Simulation summary

ordered Sc$_{0.5}$In$_{0.5}$N, (11$\bar{2}$0)-oriented slab, about 8 Å thick ({110} on the underlying cubic axes), with P for the outermost N
functional: rev-vdW-DF2
remark: doubtful: this method may have relaxed the cell to another structure than the given one
electronic density of states near the Fermi level (within about 0.2 eV): 0.354 states/eV per atom

zirconium (Zr), (10$\bar{1}$1)-oriented slab, about 10 Å thick, with Y for the outermost Zr
functional: GGA-PBE
electronic density of states near the Fermi level (within about 0.2 eV): 1.341 states/eV per atom

B1 yttrium monoantimonide
functional: GGA-PBE
electronic density of states near the Fermi level (within about 0.2 eV): 0.145 states/eV per atom

D022 tantalum trialuminide(100) surface, 7.7 Å film
functional: GGA-PBE
electronic density of states near the Fermi level (within about 0.2 eV): 0.522 states/eV per atom

TiGeSi(110) surface [F222], 4.2 Å film
functional: GGA-PBEsol
remark: doubtful
electronic density of states near the Fermi level (within about 0.2 eV): 0.454 states/eV per atom

MnP-type NiSi [Pnma], (001) surface, 11.3 Å film
functional: GGA-PBE
electronic density of states near the Fermi level (within about 0.2 eV): 0.407 states/eV per atom

TiVS4 [P2/m], sheet, 2 layers
functional: LDA
electronic density of states near the Fermi level (within about 0.2 eV): 0.589 states/eV per atom

barium silicide (BaSi$_{2}$) [I4$_{1}$/amd], (110) surface, 8.3 Å film
functional: GGA-PBE
electronic density of states near the Fermi level (within about 0.2 eV): 0.508 states/eV per atom

scandium monogermanide (ScGe) [Cmcm], (001) surface, 9.3 Å film
functional: GGA-PBEsol
electronic density of states near the Fermi level (within about 0.2 eV): 0.490 states/eV per atom

LiZrNbCu [Pmm2]
functional: LDA
electronic density of states near the Fermi level (within about 0.2 eV): 0.824 states/eV per atom

ZrTiNbN$_{3}$(11$\bar{2}$0) surface [P3m1], 9.3 Å film
functional: GGA-PBEsol
electronic density of states near the Fermi level (within about 0.2 eV): 0.448 states/eV per atom

HfMoN2 [P-6m2], (11-20) surface, 8.8 Å film
functional: GGA-PBEsol
electronic density of states near the Fermi level (within about 0.2 eV): 0.449 states/eV per atom

CoSi2 [P4/mmm], (110) surface, 3.8 Å film
functional: GGA-PBEsol
electronic density of states near the Fermi level (within about 0.2 eV): 0.643 states/eV per atom
largest atomic spin magnetic moment: 0.000 μ_B

SrSnP, (100)-oriented slab, about 9 Å thick (on the ordered crystal's own axes), with Cd for the outermost Sn
functional: r2SCAN+rVV10
electronic density of states near the Fermi level (within about 0.2 eV): 0.407 states/eV per atom

NiPd [R-3m], (11-20) surface, 5.3 Å film
functional: GGA-PBE
electronic density of states near the Fermi level (within about 0.2 eV): 1.790 states/eV per atom
degree of spin polarisation around E$_{F}$: -85.33 %
largest atomic spin magnetic moment: 0.964 μ_B

ZnZr$_{2}$(101) surface [I4/mmm], 6.3 Å film
functional: GGA-PBE
electronic density of states near the Fermi level (within about 0.2 eV): 1.293 states/eV per atom